Relaxed structures from a DFT study of the aqueous cleavage of the Zr-N bond of ZrF3-NHZr(OH)3 (a cluster model of the oxidised surface of a nitride of Zr) by OH⁻; 3 further explicit waters, hydrolysis

They can include metastable forms and fragments. Learned potentials proposed many of the starting structures.

The reactants' complex (3 F, 11 H, 1 N, 7 O and 2 Zr atoms, charge -1, singlet), relaxed in B3LYP-D4 in a continuum of water:
24
pbc="F F F"
O 1.436 -2.184 1.802
Zr 1.094 -0.24 1.459
O 3.011 0.336 1.382
O -1.149 -0.742 1.37
N 0.901 -0.498 -0.806
Zr -0.802 -0.107 -2.295
F -2.239 0.337 -3.657
F -0.391 -1.869 -3.222
F 0.604 0.774 -3.474
O 0.593 0.461 3.297
O 0.386 1.825 0.77
O -1.156 1.673 -1.255
O -2.069 -1.142 -0.989
H 0.846 -2.931 1.967
H 3.446 1.188 1.253
H -1.574 -0.916 0.458
H 1.166 -1.479 -0.946
H -1.751 -0.16 1.857
H 0.004 2.394 1.455
H -1.337 2.517 -1.691
H -0.254 1.844 -0.031
H -0.181 0.968 3.576
H 1.701 0.03 -1.174
H -2.287 -2.077 -1.106
